Compound & Space group & System & Method & Remark & Result \\
\hline
A15 V₃Au & - & - & r²SCAN & - & density of states within about 0.4 eV of the Fermi level 1.333 states/eV per atom \\
Ca2CrTaO6 & C2/m & Pb substituting for Cr, 1 in 4 & vdW-DF-C09 & not the ground state; doubtful: it includes the strain energy of another functional's geometry & substitution energy 5.44 eV \\
tetragonal Pt₂CuAl & P4/mmm, tetragonal & cadmium dopant on a copper site, 1 out of 8 & r²SCAN & - & density of states within about 0.4 eV of the Fermi level 0.200 states/eV per atom \\
monoclinic HfTaSSe₃ & Pm, monoclinic & - & DFT-LDA & - & calculated band gap 0.00 eV \\
tetragonal BaAl₂Si₂ & I4/mmm, tetragonal & neutral aluminum monovacancy, 25-atom cell, μi = μi(pure element) & GGA-PBEsol & - & formation energy 1.37 eV \\
monoclinic Mg₂Cd₂TeS₃ & Cm, monoclinic & - & GLLB-SC & - & mean electron effective mass 0.24 m_e \\
(110)-oriented tetragonal ScZr₂Zn₃ surface & P4/mmm, tetragonal & film thickness 9.3 Å & r²SCAN+D3(BJ)+SOC & - & work function 4.02 eV \\
(11-20)-oriented trigonal HgAsP surface & P3m1, trigonal & film thickness 7.0 Å & GGA-PBEsol & - & ionization energy 4.71 eV \\
cubic Cr₂₃C₆ & Fm-3m, cubic & aluminum dopant on a chromium site (4-fold site), 1 out of 23 & r²SCAN & - & lattice constant a 10.52 Å; mean distance from the doped site to its 4 nearest neighbours 2.605 Å; change in volume per atom 1.115 % \\
Ti3Ir2Pt & - & (101) film, about 11 Å thick ({301} on the underlying tetragonal axes), with Co for the outermost Ir & vdW-DF2 & - & net magnetic moment 0.03 μB/atom \\
monoclinic La₃Ir₇Pt₂ & C2/m, monoclinic & cerium dopant on a lanthanum site (16-fold site), 1 out of 9 & HSE & doubtful: it includes the strain energy of another functional's geometry & substitution energy -0.62 eV \\
BaTeS3 & Pnma & (001) surface, 16.5 Å film & HSE & - & surface energy 0.24 J/m2 \\
cubic MgPtTe & F-43m, cubic & selenium dopant on a tellurium site, 1 out of 8 & v2-sregTM & - & density of states within about 0.4 eV of the Fermi level 0.178 states/eV per atom \\
(110)-oriented tetragonal Y₄ScCu₅ surface & P4/mmm, tetragonal & film thickness 7.2 Å & r²SCAN & - & surface energy 1.24 J/m2 \\
Rh2NiGe & Fm-3m & (110) surface, 6.2 Å film & GGA-PBEsol & - & work function 4.93 eV \\
Pd8Sn & I4/mmm & - & GGA-PBEsol & - & density of states within about 0.4 eV of the Fermi level 1.004 states/eV per atom \\